| crystal | space group | case | functional | remark | result | observed |
|---|---|---|---|---|---|---|
| V7Cu | I4/mmm | - | DFT (PBEsol) | - | minimum optical phonon frequency ω_min at the Γ point (imaginary modes negative) 158.3 cm^-1 | - |
| C4H4N6S2 | C2/c | at 2 GPa | rVV10 | - | minimum optical phonon frequency ω_min at the Γ point (imaginary modes negative) 60.01 cm^-1 | - |
| Hg₆S₅Se | No. 157 | - | PET-OMat-S (machine-learned potential) | - | minimum optical phonon frequency ω_min at the Γ point (imaginary modes negative) 25.07 cm^-1 | - |
| TaNbCo₃Cu intermetallic | No. 160 | - | MACE-MPA-0 (machine-learned potential) | - | minimum optical phonon frequency ω_min at the Γ point (imaginary modes negative) 51.63 cm^-1 | - |
| tantalum niobium nitride (TaNbN₂) | No. 156 | - | PET-MAD-S 1.6 (machine-learned potential) | - | minimum optical phonon frequency ω_min at the Γ point (imaginary modes negative) 59.21 cm^-1 | - |
| HgFeRh4Al2 | P4/mmm | - | DFT (PBEsol) | - | minimum optical phonon frequency ω_min at the Γ point (imaginary modes negative) 96.70 cm^-1 | - |
| Sc₄RhCu₃ intermetallic | No. 123 | - | DFT (PBEsol) | - | minimum optical phonon frequency ω_min at the Γ point (imaginary modes negative) 76.22 cm^-1 | - |
| Co₄Pd₅In intermetallic | No. 123 | - | MACE-MPA-0 (machine-learned potential) | - | minimum optical phonon frequency ω_min at the Γ point (imaginary modes negative) 49.66 cm^-1 | - |
| PdNiSn₆ intermetallic | No. 2 | - | PET-OMat-S (machine-learned potential) | - | minimum optical phonon frequency ω_min at the Γ point (imaginary modes negative) 28.83 cm^-1 | - |
| potassium nitride (KN₃) | No. 166 | - | MACE-MPA-0 (machine-learned potential) | - | minimum optical phonon frequency ω_min at the Γ point (imaginary modes negative) 138.5 cm^-1 | - |
| CsSbTe₂ | No. 160 | - | vdW-DF2 | - | minimum optical phonon frequency ω_min at the Γ point (imaginary modes negative) 41.06 cm^-1 | - |
| cadmium mercury zinc sulfide (Cd₃HgZnS₅) | No. 160 | - | SevenNet-0 (machine-learned potential) | - | minimum optical phonon frequency ω_min at the Γ point (imaginary modes negative) 22.02 cm^-1 | - |
| Mn3Fe4Co | P2/m | - | MEAM (force field) | - | minimum optical phonon frequency ω_min at the Γ point (imaginary modes negative) 68.05 cm^-1 | - |
| titanium palladium nickel boride (Ti₂Pd₄Ni₂B) | No. 139 | - | MACE-MPA-0 (machine-learned potential) | - | minimum optical phonon frequency ω_min at the Γ point (imaginary modes negative) 43.84 cm^-1 | - |
| Y₂AuCd intermetallic | No. 225 | - | PET-MAD-S 1.6 (machine-learned potential) | - | minimum optical phonon frequency ω_min at the Γ point (imaginary modes negative) 44.12 cm^-1 | - |
| silver sodium indium telluride (AgNaIn₂Te₄) | No. 82 | - | PET-OMat-S+D3(BJ) (machine-learned potential) | - | minimum optical phonon frequency ω_min at the Γ point (imaginary modes negative) 17.01 cm^-1 | - |
| Sc₂Fe₁₇ intermetallic | No. 166 | - | MACE-MPA-0 (machine-learned potential) | - | minimum optical phonon frequency ω_min at the Γ point (imaginary modes negative) 82.84 cm^-1 | - |
| Zn₂CdBe₄STe₆ | No. 8 | - | PET-MAD-S 1.6 (machine-learned potential) | - | minimum optical phonon frequency ω_min at the Γ point (imaginary modes negative) 37.01 cm^-1 | - |
| C₄H₃N₃ | No. 7 | at 6 GPa | HSE06+D3(BJ) | - | minimum optical phonon frequency ω_min at the Γ point (imaginary modes negative) 86.89 cm^-1 | - |
| Pt₃Co₂ intermetallic | No. 65 | - | PET-OMat-S (machine-learned potential) | - | minimum optical phonon frequency ω_min at the Γ point (imaginary modes negative) 72.26 cm^-1 | - |
| iron gallium silicide (Fe₂GaSi) | No. 123 | - | MACE-MPA-0 (machine-learned potential) | - | minimum optical phonon frequency ω_min at the Γ point (imaginary modes negative) 171.2 cm^-1 | - |
| Au₆PbBi intermetallic | No. 25 | - | DFT (PBEsol) | - | minimum optical phonon frequency ω_min at the Γ point (imaginary modes negative) 25.17 cm^-1 | - |
| CaPb2Te3 | P-3m1 | - | PET-OMAD-S (machine-learned potential) | - | minimum optical phonon frequency ω_min at the Γ point (imaginary modes negative) 46.73 cm^-1 | - |
| Sc₂TaFe intermetallic | No. 44 | - | HSE06 hybrid DFT | - | minimum optical phonon frequency ω_min at the Γ point (imaginary modes negative) 115.7 cm^-1 | - |
| barium ruthenium oxide (BaRuO₄) | No. 88 | - | SevenNet-0 (machine-learned potential) | not the ground state | minimum optical phonon frequency ω_min at the Γ point (imaginary modes negative) 57.74 cm^-1 | - |
| Mg₂La₂Sb₂As | No. 139 | - | MACE-MPA-0 (machine-learned potential) | - | minimum optical phonon frequency ω_min at the Γ point (imaginary modes negative) -102.5 cm^-1 | - |
| zirconium hafnium carbide (Zr₄HfC₄) | No. 87 | - | PET-OMAD-S (machine-learned potential) | - | minimum optical phonon frequency ω_min at the Γ point (imaginary modes negative) 124.9 cm^-1 | - |
| gold manganese sulfide (AuMnS₂) | No. 13 | - | DFT (PBEsol) | - | minimum optical phonon frequency ω_min at the Γ point (imaginary modes negative) 53.52 cm^-1 | - |
| RuCo₆Ni intermetallic | No. 123 | - | DFT (PBEsol) | - | minimum optical phonon frequency ω_min at the Γ point (imaginary modes negative) 156.6 cm^-1 | - |
| CrRu₂Ir₆ intermetallic | No. 12 | - | MACE-MPA-0 (machine-learned potential) | - | minimum optical phonon frequency ω_min at the Γ point (imaginary modes negative) 91.83 cm^-1 | - |
| IrNi₅CuAg intermetallic | No. 71 | - | MACE-MPA-0 (machine-learned potential) | - | minimum optical phonon frequency ω_min at the Γ point (imaginary modes negative) 46.50 cm^-1 | - |
| hexagonal La₂O₃ | - | - | DFT (PBEsol) | - | minimum optical phonon frequency ω_min at the Γ point (imaginary modes negative) 104.0 cm^-1; average high-frequency dielectric constant 4.873; polarization-averaged long-wavelength refractive index 2.207; birefringence n∥ − n⊥ relative to the optic axis -0.016 | electronic permittivity 4 (refractive index squared), refractive index 2.03 (at 589 nm, only one index listed) |